With DFT-HSE06, we obtain for nickel substituting for aluminum (Ni<sub>Al</sub>) in AlN (charge -1, spin 1, about Cs symmetry, nucleus: Al with 4 N at 1.85 to 1.92 Å, 3.06 Å from the atom with the most spin) an aluminum-27 nuclear quadrupole coupling eQV_zz/h of -4.72 MHz, an EFG asymmetry parameter η of 0.73, a N↑ − N↓ in the atom's Voronoi cell of 0.002 electrons and an atomic d spin population ρ<sub>d</sub> (PAW sphere) of 0.001 electrons.
Calculations on ruthenium at an interstitial site (Ru<sub>i</sub>) in corundum (Al<sub>2</sub>O<sub>3</sub>) (charge +1, spin 1/2, about Ci symmetry, nucleus: Al with 6 O at 1.82 to 1.99 Å, 3.73 Å from the atom with the most spin, mean of 2 alike) with DFT-HSE06 yield an aluminum-27 nuclear quadrupole coupling eQV_zz/h of -5.58 MHz, an EFG asymmetry parameter η of 0.44, a N↑ − N↓ in the atom's Voronoi cell of 0.003 electrons, an integrated s spin density inside the atomic PAW sphere of 0.001 electrons, an atomic p spin population ρ<sub>p</sub> (PAW sphere) of 0.001 electrons and an atomic d spin population ρ<sub>d</sub> (PAW sphere) of 0.001 electrons.
With r2SCAN on HSE06 geometries, we obtain for an aluminum–fluorine defect pair (Al<sub>Hf</sub>–F<sub>O</sub>) in ferroelectric orthorhombic HfO<sub>2</sub> (charge +1, spin 1/2, on the O site with 3 Hf at a mean 2.10 Å, about C1 symmetry, nucleus: Al with 5 O at 1.88 to 1.98 Å, part of the defect, 1.89 Å from the atom with the most spin) (remark: a lower, rearranged state exists; the electron may be partly the host's own) an aluminum-27 nuclear quadrupole coupling eQV_zz/h of 10.7 MHz and a N↑ − N↓ in the atom's Voronoi cell of -0.011 electrons.